r2SCAN+U predicts that CaFeSbO5 in No. 15 (remark: elastically unstable) has a ρ of 4.73 g cm⁻³. r2SCAN predicts that CrFe7 in Fm-3m has a ρ of 7.56 g cm⁻³. r2SCAN predicts that Fe5GaAl2 in No. 139 has a ρ of 6.67 g cm⁻³. r2SCAN gives Ba2MgPd4Sn3 in No. 115 a ρ of 7.39 g cm⁻³.